## damiaoite (PtIn$_2$)
r2SCAN results
D$_{calc}$: 10.74 g cm⁻³
formation energy with respect to competing phases: -51 meV per atom
atomization energy per atom: 4.09 eV per atom
density of states at the Fermi level: 0.37 per eV per atom
expt.: density = 10.94 g/cm³ (damiaoite)

## B3 Ir4 Zn1 (space group Pmmm, No. 47)
r2SCAN results
formation energy from the elements: -0.3 eV per atom

## Ba2 O7 Sb2 (space group Imma, No. 74), (110) surface
r2SCAN results
γ$_{surf}$: 0.9 J m-2

## Bi1 F1 O4 S1 (space group C2/m, No. 12)
HSE06 results
calculated min. direct gap: 5.69 eV